Simulation summary

1. Ba<sub>3</sub>InRhO<sub>6</sub> (#167): r2SCAN electron DOS effective mass 0.49 m_e, conduction band effective density of states N<sub>c</sub> at 300 K 8.6e+18 per cm³, spacing of the two lowest CBs 0.30 eV, hole effective mass 3.9 m_e, m<sub>h</sub>* (DOS) 9.7 m_e, effective valence band density of states (300 K) 7.6e+20 per cm³
2. K<sub>6</sub>MnSe<sub>4</sub> (#186): r2SCAN+rVV10 electron DOS effective mass 0.39 m_e, conduction band effective density of states N<sub>c</sub> at 300 K 6.1e+18 per cm³, separation between the lowest conduction band and the next one of the same spin 1.07 eV, hole effective mass 5.2 m_e, m<sub>h</sub>* (DOS) 7.8 m_e, effective valence band density of states (300 K) 5.5e+20 per cm³
3. KSbO(OH)4 (P-1): r2SCAN formation energy per atom -1.40 eV/atom
4. Y<sub>2</sub>Rh<sub>2</sub>ZnAl (#72): r2SCAN EFG V<sub>zz</sub> (Y) 2.73 ×10²¹ V/m², EFG asymmetry parameter η at the Y site 0.04, EFG V<sub>zz</sub> (Rh) -4.04 ×10²¹ V/m², EFG asymmetry parameter η at the Rh site 0.34, EFG V<sub>zz</sub> (Zn) -1.96 ×10²¹ V/m², EFG asymmetry parameter η at the Zn site 1
5. ScCoSn (#129): r2SCAN modulus of the cobalt nuclear quadrupole coupling e²Qq/h 20.1 MHz, highest nuclear quadrupole resonance frequency of cobalt 3.96 MHz, EFG V<sub>zz</sub> (Sn) -0.77 ×10²¹ V/m², EFG asymmetry parameter η at the Sn site 0.56
6. LaCmO<sub>2</sub>Br<sub>2</sub> (#99): r2SCAN+rVV10 lanthanum 5d occupation number per atom 1.2, La 5d-band center vs. VBM (occupied states) -2.42 eV, lanthanum 4f occupation number per atom 0.2, La 4f-band center vs. VBM (occupied states) -1.43 eV, Cm 6d electron count per atom (filled states) 1.2, mean energy of filled Cm 6d states referenced to the top of the valence band -2.35 eV
7. Ag<sub>2</sub>F<sub>3</sub> (#15): r2SCAN V/N 14.6 Å³/atom
8. SnNb(PO<sub>4</sub>)<sub>2</sub> (#12): r2SCAN K/μ 1.94, longitudinal elastic wave velocity (v<sub>l</sub>) 5.38 km/s, shear wave velocity 2.97 km/s, average speed of sound 3.31 km/s, Debye temperature (Θ<sub>D</sub>) 412 K, minimum phonon thermal conductivity 1.1 W/(m K)
9. CoRh<sub>2</sub>Ir (#139): r2SCAN calculated band gap with SOC 0.00 eV
10. LiMo2SbO8 (C2/c): r2SCAN elastic modulus c<sub>44</sub> 34.0 GPa, elastic modulus c<sub>55</sub> 50.2 GPa, elastic modulus c<sub>66</sub> 45.3 GPa, elastic modulus c<sub>15</sub> 5.4 GPa, elastic modulus c<sub>25</sub> -3.2 GPa, elastic modulus c<sub>35</sub> 2.9 GPa
11. CaYPd<sub>5</sub>P<sub>2</sub> (#123): r2SCAN reflectivity (450 nm) 52 %, reflectivity (550 nm) 58 %, reflectivity (633 nm) 61 %, reflectivity (650 nm) 61 %
12. Ni<sub>4</sub>AlSi<sub>2</sub> (#11): r2SCAN CIELAB lightness L* 74, a* (CIELAB colour) 1, b* 7, CIELAB chroma C* 7
13. Ca<sub>2</sub>YS<sub>3</sub> (#71): r2SCAN mean Bader effective charge Q<sub>B</sub> of Ca 1.45 e, mean Bader effective charge Q<sub>B</sub> of Y 1.86 e, mean Bader effective charge Q<sub>B</sub> of S -1.59 e
14. AgAu<sub>2</sub>GeTe<sub>4</sub> (#121): r2SCAN+rVV10 ρλ product along the least favorable axis 30.8 ×10⁻¹⁶ Ω m²
15. CaNiRhGe<sub>2</sub> (#119): r2SCAN B<sub>0</sub> 103 GPa
16. La2YRhAl3Si2 (Amm2): r2SCAN absorption cross section per unit volume of a small sphere in water from 400 to 700 nm 12 μm²/μm³, absorption cross section per unit volume of a small sphere in water from 700 to 1350 nm 3.6 μm²/μm³
17. Cs<sub>2</sub>AgI<sub>3</sub> (#62): r2SCAN+rVV10 formation energy per atom -1.30 eV/atom
18. LaMgGeH (#129): r2SCAN EFG V<sub>zz</sub> (H) -0.15 ×10²¹ V/m², EFG asymmetry parameter η at the H site 0.00, modulus of the hydrogen nuclear quadrupole coupling e²Qq/h 0.010 MHz, highest nuclear quadrupole resonance frequency of hydrogen 0.008 MHz
19. Pa<sub>2</sub>PoO<sub>7</sub> (#166): r2SCAN electron DOS effective mass 24 m_e, conduction band effective density of states N<sub>c</sub> at 300 K 3e+21 per cm³, spacing of the two lowest CBs 0.00 eV, hole effective mass 2.0 m_e, m<sub>h</sub>* (DOS) 9.1 m_e, effective valence band density of states (300 K) 6.9e+20 per cm³
20. Y2Co5B4 (Fmmm): r2SCAN calculated E<sub>gap</sub> 0.00 eV
21. Sc<sub>2</sub>Fe<sub>3</sub>Al (#166): r2SCAN largest magnetic moment from the spin density integrated over an atomic sphere 2.43 μB
22. CaP<sub>2</sub> (#14): r2SCAN modulus of elasticity in shear 27.0 GPa, Young's modulus E 64.8 GPa, Poisson's ratio 0.20, density 2.56 g/cm3, bulk modulus of elasticity 33.3 GPa, Ranganathan–Ostoja-Starzewski anisotropy index 0.54
23. FeGeAsO (#26): r2SCAN EFG V<sub>zz</sub> (Fe) 11.8 ×10²¹ V/m², EFG asymmetry parameter η at the Fe site 0.12, EFG V<sub>zz</sub> (Ge) 9.22 ×10²¹ V/m², EFG asymmetry parameter η at the Ge site 0.51, modulus of the germanium nuclear quadrupole coupling e²Qq/h 43.7 MHz, highest nuclear quadrupole resonance frequency of germanium 7.13 MHz
24. CuScSn<sub>2</sub>S<sub>5</sub> (#36): HSE06 calculated E<sub>gap</sub> 1.00 eV